With PBEsol+DMFT, we obtain for MnSn2Zr6 [P-62m] a calculated VBM–CBM gap of 0.00 eV.
Calculations on Cd7S5SeTe [R3m] (at p = 4.5 GPa) with r²SCAN yield a volume change of -5.156 %.
With PBEsol+SOC, we obtain for CoNi2Al [P4/mmm] an electronic DOS in a window of about ±0.2 eV centered on the Fermi energy of 1.066 states/eV per atom, a highest spin moment of any atom of 1.134 μB and a magnitude of the largest atomic orbital magnetic moment of 0.085 μB.
Calculations on Mn6FeGaC2 [Fm-3m] with r²SCAN (remark: doubtful) yield a cell volume per atom of 12.3 Å³/atom.